First-principles data

Q: What does a mean-field microkinetic model on RPBE//rev-vdW-DF2 (worse than guessing on published processes) give for the thermal ALD cycle MoOCl₃ / purge / N₂H₄ / purge for Mo on Mo(110) (doses: 10 Pa for 2 s then 100 Pa for 10 s, with 5 s purges) (remark: this model missed its lab check; saturation is unsure, as dense layers rebuild the surface; no growth of Mo, with solid MoN favoured; that may be false, as this functional puts deposition too far uphill)?
A: The net Mo growth per cycle (100 °C) is 0.00 atoms/nm².